Computed values

| crystal | symmetry | case | functional | remark | result | expt. |
|---|---|---|---|---|---|---|
| LiSSb | P2_1/m | - | r²SCAN | - | lattice constant a 4.513 Å; lattice constant b 4.394 Å; lattice constant c 7.103 Å; density 3.791 g/cm³; mean distance to the nearest neighbour 2.444 Å; β of the conventional cell 90.90 ° | - |
| ordered In0.2Ga0.8Sb | I-4 | - | r²SCAN | - | density 5.548 g/cm³; mean distance to the nearest neighbour 2.674 Å; lattice constant a 9.824 Å; lattice constant c 6.218 Å; mean distance from the Sb site to its 4 nearest neighbours 2.693 Å | - |
| Fe5Pb | P-3m1 | - | r²SCAN | - | formation energy 0.2 eV/atom | - |
| AlGaN4Sc2 | Cm | - | PBEsol | - | longitudinal speed of sound in a polycrystal 8.963 km/s; transverse speed of sound in a polycrystal 5.271 km/s; elastic Debye temperature 804.9 K | - |
| AgBrCl | P2_1/m | uniaxial [010] strain of +2% | GFN1-xTB (tight binding) | doubtful: it relaxed to a cell whose proportions differ from the given one's by over 8% | lowest optical phonon at the zone centre (negative if imaginary) 26.39 cm⁻¹ | - |
| Au3CsRb2 | P4/mmm | - | LDA | doubtful: it includes the strain energy of another functional's geometry | formation energy -0.1 eV/atom | - |
| Ir7Mn | Fm-3m | - | r2SCAN+rVV10 | not the ground state | density of states within about 0.2 eV of the Fermi level 0.994 states/eV per atom; spin polarisation near the Fermi level 41.49 %; largest spin moment on one atom 3.603 μB | - |
| zinc-blende BP | F-43m | -2.4% uniaxial strain along [001] | AM05 | - | calculated band gap 0.7 eV | unstrained BP (adamantine, F-43m): band gap 2.0 eV (300 K) |